First-principles data

| Formula | Symmetry | System | Functional | Remark | Result |
|---|---|---|---|---|---|
| Ni₂PdPtSi₄ | Pm, monoclinic | - | DFT-LDA | - | density of states within about 0.2 eV of the Fermi level 0.317 states/eV per atom |
| ordered Mg₀.₇₅Zn₀.₂₅Se | Pm3̄m, cubic | - | PBE+D3(BJ) | doubtful | density of states within about 0.2 eV of the Fermi level 0.053 states/eV per atom |
| OsZnBa₂O₆ | Fm3̄m, cubic | at p = 3 GPa | r²SCAN | - | density of states within about 0.2 eV of the Fermi level 0.453 states/eV per atom; spin polarisation near the Fermi level 100 %; largest spin moment on one atom 0.884 μB |
| ZnNa₂ | I4/mcm, tetragonal | - | GGA-PBEsol | - | density of states within about 0.2 eV of the Fermi level 0.420 states/eV per atom |
| Ti2AlC MAX phase | P63/mmc | - | MS2 | - | density of states within about 0.2 eV of the Fermi level 0.355 states/eV per atom |
| BaCaSi4 | P2/m | - | GGA-PBE | - | density of states within about 0.2 eV of the Fermi level 0.195 states/eV per atom |
| ScTiLa₂O₆ | P4/mmm, tetragonal | - | GGA-PBE | - | density of states within about 0.2 eV of the Fermi level 0.511 states/eV per atom |
| CoTiHfSi₂ | I4̄m2, tetragonal | - | GGA-PBE | - | density of states within about 0.2 eV of the Fermi level 0.797 states/eV per atom; spin polarisation near the Fermi level 36.33 %; largest spin moment on one atom 0.768 μB |
| NbTiSi₄ | Amm2, orthorhombic | -1.5% biaxial strain parallel to (001) | GGA-PBE | - | density of states within about 0.2 eV of the Fermi level 0.445 states/eV per atom; energy relative to the unstrained cell 7.577 meV/atom; mean in-plane stress, positive in tension -5.474 GPa |
| AgRbF₃ | Pm3̄m, cubic | -0.5% [111] uniaxial strain | DFT-LDA | - | density of states within about 0.2 eV of the Fermi level 0.256 states/eV per atom; energy relative to the unstrained cell 0.061 meV/atom; uniaxial stress, positive in tension -0.215 GPa |
| Nb₄HfC₂N₃ | R3m, rhombohedral | +1.6% biaxial strain parallel to (0001) | GGA-PBEsol | - | density of states within about 0.2 eV of the Fermi level 0.375 states/eV per atom; energy relative to the unstrained cell 8.457 meV/atom; mean in-plane stress, positive in tension 7.706 GPa |
| Ni2P | P-62m | - | GGA-PBE | - | density of states within about 0.2 eV of the Fermi level 0.639 states/eV per atom |
| WZrK₂O₆ | P4/mmm, tetragonal | -2.4% biaxial strain parallel to (100) | GGA-PBEsol | - | density of states within about 0.2 eV of the Fermi level 0.107 states/eV per atom; energy relative to the unstrained cell 21.65 meV/atom; mean in-plane stress, positive in tension -11.18 GPa |
| Si2CSn | Pmm2 | at 9 GPa | optB86b-vdW | - | density of states within about 0.2 eV of the Fermi level 0.241 states/eV per atom; mean Fermi velocity 8.631 10⁵ m/s |
| Ni₃Pt₃Fe₂ | P4̄m2, tetragonal | -3% biaxial strain parallel to (001) | GGA-PBEsol | - | density of states within about 0.2 eV of the Fermi level 0.909 states/eV per atom; spin polarisation near the Fermi level -51.88 %; largest spin moment on one atom 2.969 μB; energy relative to the unstrained cell 25.31 meV/atom; mean in-plane stress, positive in tension -11.05 GPa |
| AlTa | Cmmm, orthorhombic | - | GGA-PBE | - | density of states within about 0.2 eV of the Fermi level 0.362 states/eV per atom; mean Fermi velocity 5.625 10⁵ m/s; shear modulus (Hill average) 64.17 GPa; Young's modulus (Hill average) 169.4 GPa; Poisson's ratio (Hill average) 0.320; longitudinal speed of sound in a polycrystal 4.863 km/s |